First-principles data

We ran MACE-MPA-0 (machine-learned potential) on LiInO [#123] (+1% equibiaxial strain in (001)) and found that its lowest optical phonon at the zone centre (negative if imaginary) is 79.17 cm⁻¹.